When a surface Ga atom (bonded to 4 O; 0.7 Å below the adsorbate-free surface's top heavy atom) beside reacted AsH3 (split into AsH2 (on Ga) and H (on O)) on bare β-Ga2O3(010) (coverage 0.73 per nm²) is calculated with r2SCAN+rVV10 (remark: the surface is metastable, as it has a lower form; other products may be lower), the shortest Ga–O bond length is 1.80 angstrom and the longest Ga-O bond distance is 2.10 angstrom.